First-principles data

AgZnGaSe3 (Cm, monoclinic), +1.5% uniaxial strain along [010] by HSE06 hybrid DFT -> longest distance from Se to its first shell of neighbours 2.665 Å, mean transverse strain -0.441 %
CsRb2ReO4 (I-4, tetragonal) by DFT (PBEsol) -> lattice constant a 6.508 Å, lattice constant c 8.193 Å, density 5.303 g/cm³, mean distance to the nearest neighbour 2.221 Å, shortest distance from O to its first shell of neighbours 1.833 Å, longest distance from O to its first shell of neighbours 1.833 Å
MnAu2Sn (Fm-3m) by DFT (PBEsol) -> largest spin moment on one atom 3.898 μB
SrAgTeCl (P4/nmm) by PBEsol+D3(BJ) -> volume 24 Å³ per atom
TaMo6 (R-3m, rhombohedral) by EAM (force field) -> bulk modulus 258 GPa
Ir2NiSi2 (P3m1, trigonal) by r2SCAN meta-GGA -> energy of formation -0.2 eV per atom
NaAuCl4 (C2/c, monoclinic) by SCAN -> mean electron mass 1.40 electron masses
Hf4NiGaN2 (P-6m2), on the lattice of Hf4ZnGaN2 by mBEEF (remark: doubtful: the cell isn't fully relaxed) -> density of states within about 0.2 eV of the Fermi level 0.563 states/eV per atom
La2Cu2PbSn (P-6m2, hexagonal) by r2SCAN meta-GGA -> lattice constant a 4.603 Å, lattice constant c 8.341 Å, density 7.929 g/cm³, mean distance to the nearest neighbour 2.895 Å, shortest distance from Pb to its first shell of neighbours 2.658 Å, longest distance from Pb to its first shell of neighbours 2.658 Å
CoZr4N5 (I4/m, tetragonal), spins ferromagnetic by r2SCAN+rVV10 -> density of states within about 0.4 eV of the Fermi level 0.253 states/eV per atom, spin polarisation near the Fermi level -8.34 %, largest spin moment on one atom 2.130 μB
RhCo2Cu2Al5 (C2/m) by DFT-LDA -> density of states within about 0.2 eV of the Fermi level 0.472 states/eV per atom
YPd2Bi (P4/mmm, tetragonal), P4/mmm order with 33% unlike pairs by SevenNet-0 (machine-learned potential) -> energy relative to the Fm-3m order 127.9 meV/atom
CsKNb2O6 (Amm2) by MS0 -> energy of formation -2.6 eV per atom
MgZn5O6 (C222, orthorhombic), +1.6% biaxial strain in the (010) plane, other dimensions held by r2SCAN meta-GGA -> calculated smallest direct gap 1.482 eV
CoPd4Zn (P4/mmm, tetragonal), at 3 GPa by DFT (PBEsol) -> net moment 0.5 μB per atom
W6Cu7 (R-3m) by HSE06 hybrid DFT -> density of states within about 0.4 eV of the Fermi level 0.484 states/eV per atom